DFT results

GGA-PBEsol predicts that Cr4CN3 in Cmmm has a theoretical density of 6.552 g/cc, a mean NN distance of 2.004 Å, an a of 5.735 Å, a length of lattice vector b of 8.094 Å, a c of 2.861 Å and an average Cr-site bond length (6 nearest neighbors) of 2.025 Å.
r2SCAN+D3(BJ) gives Nb3MoS7Se in P3m1 a theoretical density of 4.847 g/cc, a mean NN distance of 2.463 Å, an a of 3.308 Å, a c of 24.51 Å and an average Nb-site bond length (6 nearest neighbors) of 2.464 Å.